According to r2SCAN meta-GGA, an interstitial helium atom (He_i) in trimolybdenum silicide [Pm-3n, no. 223] (another low-lying configuration, helium surrounded by 3 molybdenum and 1 silicon atoms, 1.66 Å from the nearest silicon position in the pristine host) (remark: not checked against measurements) has a ZPE-uncorrected site energy measured from the r2SCAN-preferred helium site (coordination of 3 Mo and 2 Si) of 0.23 eV.

According to r²SCAN ΔSCF on r²SCAN+rVV10 geometries, an I atom (bonded to Si) of intact adsorbed SiI4 on (2×2)-O/Ru(0001) (0.25 ML, hcp hollow) (areal coverage of 0.99 per square nanometer) (remark: not checked against measurements; at best metastable, as a reacted form is lower; a charge-transfer final state, so the main line may lie higher) has a BE(I 3d5/2) + Φ(adsorbate-free surface) − BE(I 3d5/2, I bonded to Si in SiI4 gas) of -2.07 eV and an I 3d5/2 BE shift due to final-state effects, referenced to I bound to Si in SiI4 vapor (WF of the adsorbate-free surface added to the BE) of -2.35 eV.

According to r2SCAN meta-GGA, Ba on Hf's site next to Ta on Hf's site in monoclinic HfO2 [P21/c] (net spin 1 μB at charge 0 and 0 μB at charge -1, in a metastable form at charge -1) (remark: one charge is never the lowest (negative U); from an extrapolated curve; such barriers missed their lab check, and real ones can be far lower) has a Marcus-theory energy barrier to electron capture, initial charge 0 of 1.49 eV.

At the RPBE//r²SCAN+rVV10 level, the reaction Si* + F* + C2H6(g) → Si(C2H5)* + HF(g) at a top Si atom (originally bonded to 3 N and 1 F) on β-Si3N4(0001) with 6.0 F and 6.0 NH per nm² (1.50 nm² cell) (remark: not checked against measurements) shows a reaction energy of the ligand uptake step of 1.92 eV.

According to DD-PBE0 on HSE06 geometries, mercury on the titanium site (Hg_Ti) in rutile titania (charge -1, spin 1/2, about Ci symmetry, nucleus: O with 3 Ti at 1.93 to 1.99 Å, 4.59 Å from the atom with the most spin, mean of 4 alike) (remark: this charge is never the stable one) has an isotropic part of the ¹⁷O hyperfine tensor of -1.76 MHz, a ¹⁷O dipolar hyperfine coupling T (A∥ = a_iso + 2T) of -2.38 MHz, a C_Q(¹⁷O) of 1.49 MHz and a site spin magnetisation (Voronoi-cell integration) of 0.014 electrons.

According to HISS, interstitial H in h-BN [P63/mmc] (net spin 0 μB at charge +1 and 1 μB at charge 0) (remark: one charge is never the lowest (negative U)) has a mass-weighted atomic displacement between the relaxed +1 and 0 charge states of 2.06 amu^½ Å and a peak atomic displacement for the +1/0 charge-state pair of 0.58 Å.

At the r2SCAN meta-GGA level, brittle cleavage parallel to the (001) crystallographic plane of palladium monosilicide [Pnma, no. 62] (MnP prototype, lattice parameters b < a < c, cut across a 0.89 Å interplanar gap, each side ending in Si) (remark: not checked against measurements) shows a Griffith work of fracture after relaxation in a 1×1 in-plane cell (both fracture surfaces together) of 3.40 J/m2, a rigid W_sep (both faces together, unrelaxed) of 3.62 J/m2, a σ_max of the rigid traction–separation curve of 24.1 GPa, a separation δ at maximum traction of 0.55 Å and an unrelaxed cleavage energy per broken bond of 0.54 eV.

At the r2SCAN meta-GGA level, the fcc Cu Σ5(310)[001] symmetric tilt grain boundary with substitutional P (P at one atom per 0.20 nm² of GB, loading along the GB normal at 0 K, no Poisson relaxation, 40-site bicrystal cell, narrowest dimension 3.6 Å, GB separation 12 Å, strain from clean bicrystal length L_0, σ > 0 in tension) shows a normal stress under 0% tensile strain of 0.9 GPa, a normal stress under 3% tensile strain of 6.0 GPa, a normal stress under 6% tensile strain of 9.8 GPa, a normal stress under 9% tensile strain of 12.2 GPa, a normal stress under 9.75% tensile strain of 12.0 GPa and a normal stress under 10.5% tensile strain of 9.8 GPa.

At the r²SCAN+rVV10 level, H2 adsorbed on bare rutile SnO2(110) (coverage 0.78 per nm², intact) (remark: at best metastable, as a reacted form is lower in r2SCAN+rVV10) shows a distortion energy of the surface on adsorption of 0.01 eV, an adsorbate deformation energy of 0.00 eV, an interaction energy of the deformed adsorbate and surface of -0.25 eV, an E_c^nl contribution to E_ads of -0.06 eV, a change in zero-point energy upon adsorption of 0.09 eV and a harmonic wavenumber of the highest-frequency adsorbate mode of 4218 1/cm.

According to optB88-vdW//rev-vdW-DF2, adsorbed SiH3OCH(CH3)2 on Si–Ti-terminated C54-TiSi2(131) (lattice constants ordered a < b < c) (remark: the same calculation in rev-vdW-DF2 missed its lab check on binding energies; some starts fell apart, so it may be short-lived) has a harmonic free energy of adsorption at 10 Pa and 200 °C of -0.51 eV, a harmonic free energy of adsorption at 10 Pa and 300 °C of -0.23 eV and a harmonic free energy of adsorption at 10 Pa and 400 °C of 0.05 eV.

According to r²SCAN+rVV10, a bilayer of SnSSe (S-Sn-Se from the bottom) on HfSe2 in AbC BaC stacking (sites lettered from the bottom, anions in capitals, strained to a common lattice) (remark: not checked against measurements) has a total energy relative to the AbC AcB stacking of 7.93 meV per unit cell, a perpendicular distance between facing atomic planes of neighbouring layers of 3.132 Å, an out-of-plane potential difference (top minus bottom, in vacuum) of 203.8 mV, an interlayer shear mode frequency in the rigid-layer approximation of 13.1 1/cm, a rigid-layer breathing mode frequency of 27.6 1/cm and an electron transfer from the bottom layer to the top layer of 3.30 ×10¹² cm⁻².

At the r²SCAN molecular dynamics level, one impact of a neutral 25 eV Ar atom on α-quartz SiO2(0001) with 9.7 geminal silanols per nm², after adding 2.8 HF per nm² (incident along the normal, aimed at a point 0.1 Å from the highest Si atom, on a line that passes 1.57 Å from H 1.6 Å above the top and 1.78 Å from O 1.6 Å above the top, slab at 0 K, depths below the host's highest atom, negative above it) (remark: the total energy wasn't well conserved; one trajectory, not a mean) shows a slab KE at t = 392.4 fs of 5.11 eV and a slab KE at t = 554.4 fs of 3.77 eV.